Q: What does r2SCAN+rVV10 give for interstitial F at the coincidence interface of Pnma NiSi(010) with two sheets of graphene (one solute atom per 1.13 nm², matched at 4:21 surface cells, rotated by 12.6°, graphene strained by 2.4% and 1%) (remark: not checked against measurements; an idealized interface, with no sites tried inside the graphene)?
A: The free-surface segregation energy from an interstitial site in bulk NiSi (negative if bound) (solute on the graphene fracture surface) is -1.23 eV.